HSE06 hybrid DFT gives tetragonal ZrCuP2 (P4/nmm) (remark: doubtful: it includes the strain energy of another functional's geometry) a formation energy from the elements of -0.88 eV per atom.
HSE06 hybrid DFT predicts that orthorhombic Zr6CdMg (Cmmm) (remark: doubtful: it includes the strain energy of another functional's geometry) has a formation energy from the elements of 0.02 eV per atom.
HSE06 hybrid DFT predicts that tetragonal RuCr4 (I4/m) (remark: doubtful: it includes the strain energy of another functional's geometry) has a formation energy from the elements of 0.90 eV per atom.
DFT (PBEsol) gives tetragonal RuMnCaSi2 (I-4m2) a formation energy from the elements of -0.58 eV per atom.
HSE06 hybrid DFT predicts that orthorhombic Rh7PdMo (Imm2) (remark: doubtful: it includes the strain energy of another functional's geometry) has a formation energy from the elements of -0.16 eV per atom.
r2SCAN+SOC gives YRhAl5 (P4/mmm) a formation energy from the elements of -0.67 eV per atom.
DFT (PBEsol) predicts that hexagonal Sc2SeS (P6_3/mmc) has a formation energy from the elements of -1.92 eV per atom.
MS-PBEl gives tetragonal PtTi (P4/mmm) (remark: doubtful: it includes the strain energy of another functional's geometry) a formation energy from the elements of -1.00 eV per atom.
SevenNet-l3i5 (machine-learned potential) gives orthorhombic PdIrAg6Ru (Imm2) a formation energy from the elements of 0.32 eV per atom.
DFT (PBEsol) gives Sr4ZnCdGe4O2S12 (P-4) a formation energy from the elements of -1.28 eV per atom.
HSE06 hybrid DFT gives orthorhombic CdCs2Te2 (Ibam) a formation energy from the elements of -1.04 eV per atom.
SG4 predicts that tetragonal AlPd8 (I4/mmm) (remark: doubtful: it includes the strain energy of another functional's geometry) has a formation energy from the elements of -0.30 eV per atom.